DFT results

Within GGA-PBEsol, CuGdSi (space group #194) is found to have an average volume per atom of 18.4 Å3/atom.